crystal  symmetry  measured  functional  remark  formation energy [eV/atom]
V4MoC4  I4/m  -  SCAN+rVV10  -  -0.5
CdSiS3  R-3  -  rVV10  -  -0.6
NbNi2  P6/mmm  -  AM05  -  -0.2
cubic cadmium fluoride  -  formation enthalpy -700.4 kJ/mol, or -2.42 eV/atom (C1 (fluorite), 298.15 K)  RPA@r2SCAN  -  -2.4
ZrTiNi  P4/nmm  -  GGA-PBEsol  -  -0.3
LiPd2Au9  P-3m1  -  r²SCAN  -  -0.2
Cd2Pb3S2Te3  R3m  -  r2SCAN+rVV10  -  -0.4
indium arsenate (InAsO4)  I41/a  InAsO4 (phase not stated): formation enthalpy -233.8 kcal/mol (298 K)  GGA-PBEsol  -  -1.5
ZrSnO4  I-4m2  -  r²SCAN  -  -2.7
pyrite-type SiN2  -  -  PET-OMAD-S (machine-learned potential)  -  -0.8
PdCuGa2  P4/mmm  -  rMS-RPBEl  doubtful: it relaxed to a cell whose proportions differ from the given one's by over 8%  -0.3
Na2BaSiSe4  I-42m  -  r²SCAN  -  -1.4
TaGe  Fm-3m  -  GGA-PBEsol  -  0.1
NbRuMo2  P4/mmm  -  PET-OMAD-S (machine-learned potential)  -  0.1
La2Rh  R-3m  -  GGA-PBEsol  doubtful: it relaxed to a cell whose proportions differ from the given one's by over 8%  -0.5
BaMg3SnN4  Cm  -  GGA-PBEsol  -  -0.7
Sc3Te2S2  C2/m  -  TM  doubtful: it includes the strain energy of another functional's geometry  -1.7
Pb3GeO6  R-3  -  r²SCAN  -  -1.3
zinc silicon arsenide (ZnSiAs2)  R3m  ZnSiAs2 (I-42d): formation enthalpy -92.9 kJ/mol, or -0.241 eV/atom  PET-OMat-S (machine-learned potential)  -  -0.1
CaTaIr  P4/nmm  -  r²SCAN  -  -0.5
AlScIrPt  F-43m  -  HSE  -  -1.2
CsKAg2O4  C2  -  TM  -  -0.7
ordered CaMg0.5Zn1.5  R-3m  -  HSE  -  -0.2
vanadium diboride (VB2)  R-3m  VB2 (P6/mmm): formation enthalpy -203.76 kJ/mol (298 K)  r2SCAN-L  -  -0.3